Computed values

[r²SCAN+rVV10 on r²SCAN geometries] bare Cu(111), one impact of a neutral 25 eV Ar atom, incident along the normal, on a line that passes 1.39 Å from Cu at the top and 1.43 Å from Cu at the top, slab at 0 K, at the moment of the greatest force on the projectile (remark: not checked against measurements; one trajectory, not a mean): E_pot relative to the resting slab plus the isolated projectile = 13.00 eV